First-principles data

## Ru4Ir3 (P63/m)
DFT (r2SCAN) results
4d orbital population per Ru atom (occupied states): 7.1
centre of gravity of the occupied Ru 4d states with respect to the Fermi energy: -3.48 eV
5d orbital population per Ir atom (occupied states): 7.8
centre of gravity of the occupied Ir 5d states with respect to the Fermi energy: -4.13 eV